Computed values

| compound | space group | case | functional | result |
|---|---|---|---|---|
| LuBC | Cmcm, orthorhombic | - | r2SCAN+rVV10 | calculated bandgap 0.00 eV |
| TiSnO4 | Cmmm, orthorhombic | - | r2SCAN, of the electrons alone, at long wavelengths | RI 2.303; optical anisotropy Δn 0.153 |
| TiGe2O6 | R3 | no spin | r2SCAN+rVV10 | ΔHf -2.26 eV/atom |
| BiI3 | Pnma, orthorhombic | - | r2SCAN+D4, averaged at 300 K | average effective mass of holes 2.12 m0 |